Calculated properties

W in Pm-3n, helium at an interstitial site, alternative low-energy site, He coordinated by 4 W, 1.79 Å from the nearest ideal W position | r²SCAN | energy quantum of the softest of the three localised helium vibrations with the host held fixed 56 meV | He vibrational energy ħω (middle of three modes, frozen host lattice) 56 meV | highest vibrational mode energy ħω of He (host atoms fixed) 68 meV
CoAl in Pm-3m, He trapped at a vacancy of Al, He next to 8 Co and 6 Al | r²SCAN (remark: run without spin, though r2SCAN would give the crystal moments) | energy quantum of the softest of the three localised helium vibrations with the host held fixed 63 meV | He vibrational energy ħω (middle of three modes, frozen host lattice) 63 meV | highest vibrational mode energy ħω of He (host atoms fixed) 63 meV